First-principles data

BST50 (space group P4/mmm) was studied in r²SCAN+rVV10, where its electron band mass equals 0.61 m0. Tl3AsS3 (space group R3m) was studied in GW (G0W0 from PBE), where its calculated energy gap equals 1.30 eV. Within PET-OMat-S (machine-learned potential), GeSb2Te4 (space group I-4m2) is found to have a V/N of 32.4 Å³/atom. Within r2SCAN meta-GGA, MgZnSe2 (space group P-6m2) is found to have a calculated energy gap of 0.53 eV. TaNb2MoC4 (space group P-1) (C2/m site ordering) was studied in r2SCAN meta-GGA, where its V/N equals 11.0 Å³/atom. Within HSE06 hybrid DFT, W4Mo3 (space group R-3m) (biaxial ε_∥ = -2.4%, (0001) plane) is found to have a density of states within about 0.2 eV of the Fermi energy of 0.340 states/eV per atom, an energy difference ΔE with respect to the unstrained lattice of 31.22 meV per atom and an average in-plane stress (σ_xx + σ_yy)/2 (tensile > 0) of -13.32 GPa. Within PET-OMat-S (machine-learned potential), CaNiSi2 (space group P63/mmc) is found to have a bulk modulus K of 78 GPa. La2AsSe (space group P4/mmm) was studied in PET-OMat-S (machine-learned potential), where its relative energy vs. Pmmn ordering equals 4.877 meV per atom.